{"compound": "Ti on a Ni site at the Σ5 (210)[001] symmetric tilt grain boundary of CaF2-type NiSi2", "system": "substituting for Ni on the boundary plane, one solute atom per 1.30 nm²", "method": "r2SCAN meta-GGA", "remark": "not checked against measurements", "segregation energy from its most stable form, off the lattice sites beside an empty Ni site, in bulk NiSi2 (negative if bound) [eV]": -1.56}